DFT results

crystal, case, theory, remark, harmonic wavenumber [cm-1]
"SiO2(101) (α-cristobalite, 4.9 single silanols/nm²)", "band of the O-H stretch of OH bonded to Si (one mode per cell) at the reacting site after the step O-H* + SiMe3(OMe) → O-SiMe2(OMe)* + CH4, 1.6 nm² per periodic cell", rev-vdW-DF2, such values missed their lab check in r2SCAN+rVV10; the product may have lower forms, 3651